Computed values

Task: estimate the r²SCAN result for the (010) surface of BePdF6 (P21/c).
Answer: surface energy per unit area 0.3 J m⁻²